Computed values

| Crystal | Symmetry | Method | Lowest photon energy hν with α ≥ 10 μm⁻¹ [eV] | Reflectance at 589 nm [%] | Refractive index at a wavelength of 589 nm | Extinction coefficient κ (λ = 589 nm) | Refractive index at a wavelength of 193 nm | Extinction coefficient κ (λ = 193 nm) |
|---|---|---|---|---|---|---|---|---|
| tetragonal AgBi2CuO2S2 | P-4m2 | evGW0@r2SCAN | 2.310 | 31.91 | 3.590 | 0.153 | 2.329 | 2.055 |